Computed values

crystal; method; remark; transition level above valence band (+1/0) [eV]; transition level relative to the vacuum level (+1/0) [eV]
free-standing ML h-BN containing the C_B–H adatom complex; HSE06; "one charge is never the lowest in HSE06 (negative U); such values missed their lab check"; -0.58; -7.15